## double perovskite Ca2AlNbO6
r²SCAN results
r2SCAN high-frequency relative permittivity: 4.24

## LiTiO(PO4) [Pna21]
r²SCAN results
r2SCAN high-frequency relative permittivity: 3.26